Calculated properties

FeNiAu (space group Imm2) was studied in r²SCAN, where its magnetization M equals 1.3 μ_B/atom.